Computed values

crystal, space group, theory, remark, net moment [μB per atom]
Mn3FeCo2Ni2, "C222, No. 21", DFT (PBEsol), doubtful, 0.30